Computed values

We ran rev-vdW-DF2 on the band of the umbrella of CH3 bonded to N (6 modes per cell) at the reacting site after the step O-H* + Mo(NMe2)4 → O-Mo(NMe2)3* + HNMe2 on SiO2(101) (α-cristobalite, 4.9 single silanols/nm²) (slab model with a cell area of 1.6 nm²) (remark: not checked against measurements; the product may have lower forms) and found that its IR intensity per cell with the field normal to the surface is 1.6 km/mol.